Simulation summary

TASK run on BaRaPb2F8 (P4/mmm) finished: hole mass (harmonic mean over directions) = 3.224 m_e
r²SCAN run on InRu2Hf (Fm-3m) finished: electron-phonon coupling constant λ = 0.449, electrons' mean free path at 300 K = 4.153 nm
HSE06+D3(BJ) run on BrF5 (Cmc21), external pressure of 4.5 GPa finished: calculated band gap = 5.36 eV
PET-MAD-S 1.6 (machine-learned potential) run on CsPbBiI6 (P312) finished: formation energy = -1.05 eV/atom